DFT results

compound & system & theory & smallest bond length r(N–In) at the defect centre (64-site cell, one-point Brillouin-zone sampling) [angstrom] & net μ_spin [Bohr magnetons] \\
\hline
zincblende InP & V_{P}–N_{P} center, q = +3, point group Cs & DFT-r2SCAN & 2.158 & 0 \\